Computed values

Compound, System, Method, Remark, Total electron-impact ionization cross section at 8 eV [Å²], Total electron-impact ionization cross section at 10 eV [Å²], Total electron-impact ionization cross section at 12 eV [Å²], Total electron-impact ionization cross section at 15 eV [Å²], Total electron-impact ionization cross section at 20 eV [Å²], Total electron-impact ionization cross section at 30 eV [Å²]
gaseous GeBr, name: bromogermylidyne radical, binary-encounter-Bethe (BEB) theory on Hartree-Fock orbitals with an ωB97M-V threshold, not checked against measurements, 0.141, 0.593, 1.21, 2.82, 4.90, 7.15
gaseous SnH2(NH3), name: amminedihydridotin, binary-encounter-Bethe (BEB) theory on Hartree-Fock orbitals with an ωB97M-V threshold, not checked against measurements, 0.115, 1.01, 2.07, 3.55, 5.44, 7.74
gaseous Mo(PF3)2, name: bis(trifluorophosphine)molybdenum, binary-encounter-Bethe (BEB) theory on Hartree-Fock orbitals with an ωB97M-V threshold, not checked against measurements; Hartree-Fock's electronic state may differ from DFT's; a ground state's spin is unsure, 0.0461, 0.553, 1.43, 2.66, 4.74, 9.25
gaseous ZrOBr, name: bromooxozirconium, binary-encounter-Bethe (BEB) theory on Hartree-Fock orbitals with an ωB97M-V threshold, not checked against measurements; Hartree-Fock's electronic state may differ from DFT's, 0.150, 0.521, 1.06, 2.76, 5.25, 8.01
gaseous Co(CO)(NO), name: carbonyl(nitrosyl)cobalt, binary-encounter-Bethe (BEB) theory on Hartree-Fock orbitals with an ωB97M-V threshold, not checked against measurements; its ionization threshold is unsure; Hartree-Fock's electronic state may differ from DFT's; spin-contaminated, 0.0400, 0.222, 0.547, 1.01, 2.12, 4.41
gaseous Y(MeCp)3, name: tris(methylcyclopentadienyl)yttrium, binary-encounter-Bethe (BEB) theory on Hartree-Fock orbitals with an ωB97M-V threshold, not checked against measurements; Hartree-Fock's electronic state may differ from DFT's, 0.264, 2.17, 4.65, 8.58, 17.5, 31.0
gaseous ZnEt, name: ethylzinc, binary-encounter-Bethe (BEB) theory on Hartree-Fock orbitals with an ωB97M-V threshold, not checked against measurements, 0.200, 0.679, 1.26, 2.25, 4.15, 6.76
gaseous Mo(C2H4)(CO)2, name: dicarbonyl(ethylene)molybdenum, binary-encounter-Bethe (BEB) theory on Hartree-Fock orbitals with an ωB97M-V threshold, not checked against measurements; Hartree-Fock's electronic state may differ from DFT's, 0.138, 1.07, 2.18, 3.81, 6.94, 11.9
gaseous V(NH2)2, name: diamidovanadium, binary-encounter-Bethe (BEB) theory on Hartree-Fock orbitals with an ωB97M-V threshold, not checked against measurements; Hartree-Fock's electronic state may differ from DFT's, 0.0613, 0.267, 0.905, 2.00, 3.97, 6.58
gaseous NbOBr, name: bromooxoniobium, binary-encounter-Bethe (BEB) theory on Hartree-Fock orbitals with an ωB97M-V threshold, not checked against measurements; Hartree-Fock's electronic state may differ from DFT's, 0.00294, 0.244, 0.766, 2.36, 4.87, 7.76
gaseous Sn(OAc), name: (acetato)tin, binary-encounter-Bethe (BEB) theory on Hartree-Fock orbitals with an ωB97M-V threshold, not checked against measurements, 0.433, 1.03, 1.63, 2.63, 4.68, 7.80
gaseous HfCp(OH), name: (cyclopentadienyl)(hydroxo)hafnium, binary-encounter-Bethe (BEB) theory on Hartree-Fock orbitals with an ωB97M-V threshold, not checked against measurements; Hartree-Fock's electronic state may differ from DFT's; spin-contaminated, 0.792, 1.94, 3.34, 5.23, 8.76, 13.6